Simulation summary

Calculations on Ga8CoLa2 (space group P4/mmm) with DFT (LDA) yield a density of states within about 0.4 eV of the Fermi energy of 0.431 states/eV per atom. With PET-OMat-S (machine-learned potential), we obtain for Ga2Ta2Fe (space group P4/mbm) (remark: without LO-TO splitting) a maximum zone-center phonon frequency (no LO-TO splitting) of 303 cm^-1. Calculations on cubic NbSrO3 with MS0 yield a density of states within about 0.2 eV of the Fermi energy of 0.239 states/eV per atom. With DFT-r2SCAN, we obtain for Ta3TiO8 (space group I-42m) a ΔHf of -2.8 eV per atom. Calculations on IrTaGe (space group P-42m) with DFT-r2SCAN yield an average volume per atom of 18 A^3/atom. With DFT-PBEsol, we obtain for Ti5Mg4 (space group I4/mmm) a ΔHf of 0.2 eV per atom. Calculations on AgLa2Si (space group Fm-3m) with SG4 yield a ΔHf of -0.4 eV per atom. Calculations on In5AuSc (space group P4/mmm) with DFT-r2SCAN yield an a-axis lattice constant of 4.752 angstrom, a lattice constant c of 7.259 angstrom, a density of 8.267 g/cm3 and an average nearest-neighbor distance ⟨dNN⟩ of 2.934 angstrom. Calculations on GaAlIn2Se6 (space group P1) (uniaxial strain ε = +1.5% along [001]) with PBEsol0 yield a computed lowest direct bandgap of 2.537 eV. Calculations on Ta2Nb3Te4 (space group Cm) with optB88-vdW yield a density of states within about 0.2 eV of the Fermi energy of 0.583 states/eV per atom. With r2SCAN+rVV10, we obtain for Ca2VInAl2S8 (space group P-42m) (remark: doubtful) an electron band mass of 1.33 m_0. With DFT-HSE06, we obtain for MoV2O8 (space group C2) (remark: doubtful: it includes the strain energy of another functional's geometry) an energy relative to the Cmm2 ordering of 6.371 meV/atom. Calculations on Ni3Pd3Pt2 (space group Pmmm) with DFT-r2SCAN (remark: doubtful) yield an average volume per atom of 14 A^3/atom. With BLYP, we obtain for Bi2GeO5 (space group Cmc21) a computed lowest direct bandgap of 2.614 eV. Experimentally, Bi2GeO5 (orthorhombic, Cmc21) has an optical gap of 3.35 eV (powder, nanostructure, from absorption edge near 370 nm, nanosheet microflowers, UV-vis diffuse reflectance). Calculations on Al4Ga2P5As (space group Cm) (+3% biaxial strain parallel to (001)) with mBJ yield a hole effective mass (harmonic mean over directions) of 0.360 m_0. With rev-vdW-DF2, we obtain for ReTiSe4 (space group P2/m) (cell parameters taken from TiMnSe4) a computed E_gap of 0.0 eV. Calculations on C4H12Ag2N4O8Pt (space group P21/c) (P = 1.5 GPa) with HSE06+D3 yield an a-axis lattice constant of 3.464 angstrom, a unit cell dimension b of 8.961 angstrom, a lattice constant c of 19.91 angstrom, a density of 3.576 g/cm3, an average nearest-neighbor distance ⟨dNN⟩ of 1.206 angstrom and a shortest H–X distance (X in the first shell) of 1.010 angstrom. With SevenNet-l3i5 (machine-learned potential), we obtain for Hg4ZnSe4Te (space group Imm2) (+2% biaxial strain in the (001) plane, other dimensions held) an E_strain of 6.556 meV/atom and an average in-plane stress (tensile positive) of 1.649 GPa. Calculations on In2Rh (space group I4/mcm) with DFT-HSE06 yield a bulk modulus B0 of 28 GPa. With mTASK, we obtain for C10H4Cl2N2S (space group P-1) (P = 6 GPa) (remark: doubtful) an electron band mass of 1.43 m_0. With DFT-HSE06, we obtain for Cd2Ag4Si2SeSTe6 (space group P1) a computed lowest direct bandgap of 1.052 eV. Calculations on CaBa3Te2Se2 (space group Ima2) with PET-MAD-S 1.6 (machine-learned potential) yield a ΔHf of -2.2 eV per atom. With DFT (LDA), we obtain for ordered Sn0.25Ge0.75S (space group Pmmm) (P = 0.5 GPa) a density of states within about 0.2 eV of the Fermi energy of 0.038 states/eV per atom. With DFT-PBEsol, we obtain for Pb4GeTe5 (space group R-3m) an average volume per atom of 32 A^3/atom.